DFT results

We ran PET-MAD-S 1.6 (machine-learned potential) on substitutional I on the Se site (I_Se) (site 4 of 4) in trigonal Hf2ZrSe4Te2 (P3m1) (sublattice concentration 1/16) (remark: doubtful: it includes the strain energy of another functional's geometry) and found that its energy of substitution is 0.54 eV. We ran HSE06@PBE on neutral In on the Al site (In_Al) (site 2 of 4) in monoclinic InGaAl4N6 (indium gallium aluminum nitride) (Cm) (36-atom host supercell) and found that its calculated largest spacing between adjacent energy levels near the Fermi level is 3.589 eV and its calculated E_LUMO − E_HOMO is 3.589 eV. We ran WC on trigonal GaAlPAs (P3m1) and found that its calculated largest spacing between adjacent energy levels near the Fermi level is 1.033 eV and its calculated E_LUMO − E_HOMO is 1.033 eV. We ran DFT (LDA) on the (11-20) surface plane of rhombohedral SrAgCuSi (strontium silver copper silicide) (R3m) (d_slab = 8.4 Å) and found that its DOS near E_F (about ±0.2 eV) is 0.324 states/eV per atom. We ran optB88-vdW on a 2D form of α-SnSe (thickness 1 layer) (remark: doubtful) and found that its cleaving energy is 0.45 J m⁻². We ran DFT (LDA) on a neutral Se monovacancy (V_Se) (site 3 of 3) in trigonal In3GaTeSe3 (P3m1) (32-atom host supercell) and found that its calculated E_LUMO − E_HOMO is 0.194 eV. When tetragonal BiMoN3 (bismuth molybdenum nitride) (P4mm) is calculated with DFT (LDA), the calculated E_gap is 0.00 eV. When the (010) surface plane of orthorhombic TiSi (titanium silicide) (Cmmm) (d_slab = 16.4 Å) is calculated with DFT-PBE, the E_vac − E_F is 3.58 eV.